With DFT (PBEsol), we obtain for the (11-20) surface of RbYS2 in R-3m (6.1 Å film) an ionization potential of 4.01 eV.

Calculations on a neutral selenium vacancy defect (site 1 of 4) in a sheet of Bi1 Sb3 Se4 Te2 (20-atom cell) with DFT (PBEsol) yield a height between the outermost atoms of 7.111 Å, a mean outward shift of the defect site's first shell of neighbours of -0.031 Å and a largest shift of a host atom of 0.107 Å.